| Compound | Space group | Functional | Theoretical VBM–CBM gap [eV] |
|---|---|---|---|
| Ti2V3C4 | C2/m | HSE06 | 0.00 |